Calculations on a (110) film of InP (about 8 Å thick) with DFT (PBEsol) yield an electron affinity of 4.0 eV.

With rev-vdW-DF2, we obtain for a sheet of WMoTe4 in C2/m (2 layers) a mean nearest-neighbor separation of 2.731 angstrom, a thickness between the outermost atoms of 10.67 angstrom and a mean interlayer distance of 7.035 angstrom.

With PBE+D3(BJ), we obtain for Cl substituting for Se (site 2 of 3) in WMoSSe3 in P3m1 (1 in 12) a calculated largest gap near E_F of 0.558 eV and a calculated occupied-unoccupied gap of 0.000 eV.

With DFT (PBE), we obtain for a (010)-oriented monoclinic Ga2Se3 surface (film 6.0 angstroms in thickness) a mean nearest-neighbor separation of 2.387 angstrom, a geometric slab thickness excluding atomic radii of 4.127 angstrom and a minimum atomic pair distance r_min of 2.354 angstrom.

Calculations on Nb-site Ti (Ti_Nb) (site 1 of 2) in potassium lithium niobium oxide KLiNb2O6 in C2 (site fraction 1/6) with PET-OMat-S+D3(BJ) (machine-learned potential) yield a substitution energy E_sub of 0.1 eV.

Calculations on an atomically thin sheet of tin zinc oxide Sn3ZnO4 in I4mm (N = 2 layers) with DFT (LDA) (remark: doubtful) yield an electron affinity of 3.7 eV.

With DFT (PBE), we obtain for intermetallic TiCo in R-3m a volume of 13 Å³/atom.

Calculations on the (110) surface of Mg2Si in Fm-3m (6.7 Å film) with PET-OMAD-S (machine-learned potential) yield a surface energy γ of 0.9 J/m2.

Calculations on a (11-20)-oriented surface of indium aluminum oxide InAlO3 in R3c (film 7.7 angstroms in thickness) with PET-OMat-S (machine-learned potential) yield a surface energy γ of 1.2 J/m2.

Calculations on a (11-20)-oriented wurtzite ZnS surface (film 7.7 angstroms in thickness) with PW91+U (remark: doubtful: it includes the strain energy of another functional's geometry) yield a surface energy γ of 0.4 J/m2.

With AM05, we obtain for a (010)-oriented surface of titanium silicide TiSi in Cmmm (film 6.3 angstroms in thickness) a work function φ of 3.3 eV.

Calculations on the indium gallium aluminum arsenide InGaAlAs3 in P3m1 with DFT (PBE) yield a calculated electronic band gap of 0.0 eV.

With TPSS, we obtain for ω-Ti a density of states within about 0.4 eV of the Fermi energy of 1.134 states/eV per atom.

With DFT (PBE), we obtain for Si-site Sb (Sb_Si) (site 5 of 5) in Si7C in Amm2 (site fraction 1/28) a lattice constant a of 3.761 angstrom, a unit cell dimension b of 7.371 angstrom, a c of 10.44 angstrom, a mean dopant–neighbour distance over the 4 closest atoms of 2.616 angstrom and a relative change in volume per atom of 2.394 %.

Calculations on NaBiS2 in Fdd2 with DFT (PBEsol) yield a volume of 23 Å³/atom.

With rSCAN, we obtain for a (101)-oriented surface of lanthanum cobalt arsenide LaCo2As2 in I4/mmm (film 11.4 angstroms in thickness) (remark: doubtful: it includes the strain energy of another functional's geometry) a surface energy γ of 1.2 J/m2.